Simulation summary

When S substituting for N (next to 4 Y) in Y2CN3Br (Cmmm) (1 in 12) is calculated with MACE-MPA-0 (machine-learned potential), the substitution energy E_sub is 0.65 eV. We ran TPSS on ruthenium-site bismuth (Bi_{Ru}) in tetragonal IrO₄Ru (P-42₁m) (1 in 4) (remark: doubtful: it includes the strain energy of another functional's geometry) and found that its substitution energy E_sub is 1.33 eV. When indium-site lead (Pb_{In}) in trigonal Ga₃InSSe₃ (P3m1) (1 in 4) is calculated with PBE+D3(BJ), the substitution energy E_sub is 1.54 eV. We ran PBE on sulfur-site tellurium (Te_{S}) in rhombohedral ordered SnSe₀.₅S₁.₅ (R-3m) (1 in 12) and found that its substitution energy E_sub is 0.63 eV. When chlorine-site sulfur (S_{Cl}) in rhombohedral ClMg₂P (R3m) (under +1.2% of biaxial strain in the (0001) plane (on the ordered crystal's own axes), 1 in 7) is calculated with PBEsol (remark: doubtful: it includes the strain energy of another functional's geometry), the substitution energy E_sub is 0.41 eV. When Cs substituting for K in KIn4 (I4/mmm) (1 in 5) is calculated with r2SCAN (remark: doubtful: it includes the strain energy of another functional's geometry), the substitution energy E_sub is 0.12 eV. We ran PBE on nitrogen-site silicon (Si_{N}) (next to 3 Ga and 1 Sc) in hexagonal Ga₂N₃Sc (P6₃mc) (1 in 24) and found that its substitution energy E_sub is 3.74 eV. When magnesium-site lead (Pb_{Mg}) (site 2 of 3) in triclinic MgSi (P-1) (1 in 18) is calculated with RPBE+D3 (remark: doubtful: it includes the strain energy of another functional's geometry), the substitution energy E_sub is 0.91 eV. When P substituting for N in Ti2CN (I41/amd) (1 in 8) is calculated with PBEsol (remark: doubtful: it includes the strain energy of another functional's geometry), the substitution energy E_sub is 4.19 eV. We ran r2SCAN on oxygen-site fluorine (F_{O}) (site 3 of 3) in rhombohedral ordered Mg₀.₈Zn₀.₂O (R-3m) (1 in 20) (remark: doubtful: it includes the strain energy of another functional's geometry) and found that its substitution energy E_sub is 1.68 eV. When selenium-site arsenic (As_{Se}) in rhombohedral Cd₂SeTe₃Zn₂ (R3m) (1 in 4) is calculated with MACE-MPA-0 (machine-learned potential), the substitution energy E_sub is 1.19 eV. We ran PBEsol on Sn substituting for In in InGa3As4 (Amm2) (1 in 4) (remark: doubtful: it includes the strain energy of another functional's geometry) and found that its substitution energy E_sub is 0.69 eV. When niobium-site zirconium (Zr_{Nb}) in rhombohedral CNNbTa (R3m) (1 in 7) is calculated with PET-OMat-S (machine-learned potential), the substitution energy E_sub is -1.38 eV. We ran PET-OMat-S (machine-learned potential) on Pb substituting for In (next to 4 Sb) in In4BAs2Sb3 (Cm) (1 in 12) and found that its substitution energy E_sub is 0.61 eV. When bromine-site tellurium (Te_{Br}) in tetragonal ordered CsI₀.₅Br₀.₅ (I4/mmm) (under -0.8% of biaxial strain in the (001) plane, 1 in 8) is calculated with r²SCAN+rVV10 (remark: doubtful: it includes the strain energy of another functional's geometry), the substitution energy E_sub is 3.29 eV. We ran PET-OMat-S (machine-learned potential) on Al substituting for Ge in CdGeP2 (R3m) (1 in 7) and found that its substitution energy E_sub is -1.00 eV. When titanium-site bismuth (Bi_{Ti}) in trigonal CHfN₂Ti₂ (P-3m1) (1 in 8) is calculated with WC (remark: doubtful: it includes the strain energy of another functional's geometry), the substitution energy E_sub is 8.46 eV. When gallium-site silicon (Si_{Ga}) in rhombohedral ordered In₀.₅Ga₀.₅S (R3m) (1 in 7) is calculated with PET-OMAD-S+D3(BJ) (machine-learned potential), the substitution energy E_sub is 1.06 eV. We ran PBE+D3(BJ) on sulfur-site antimony (Sb_{S}) (site 1 of 3) in trigonal S₃SeSnTi (P3m1) (under +1.6% of biaxial strain in the (0001) plane, 1 in 12) and found that its substitution energy E_sub is 1.96 eV. We ran MACE-MPA-0 (machine-learned potential) on tellurium-site iodine (I_{Te}) in cubic K₂Te (potassium telluride) (Fm-3m) (1 in 8) and found that its substitution energy E_sub is -0.05 eV. We ran PBEsol on manganese-site cobalt (Co_{Mn}) in hexagonal MnB₂ (manganese diboride) (P6/mmm) (1 in 8) and found that its substitution energy E_sub is 1.22 eV. We ran r2SCAN on titanium-site vanadium in trigonal C₄Si₂TaTi (P3m1) (1 in 4) (remark: doubtful: it includes the strain energy of another functional's geometry) and found that its substitution energy E_sub is 0.73 eV. When tin-site bismuth (Bi_{Sn}) in rhombohedral CGeSiSn (R3m) (1 in 7) is calculated with MACE-MPA-0 (machine-learned potential), the substitution energy E_sub is 0.87 eV. We ran PBEsol on oxygen-site nitrogen (N_{O}) (site 5 of 5) in orthorhombic O₆ReW (Pmma) (1 in 24) and found that its substitution energy E_sub is 4.10 eV.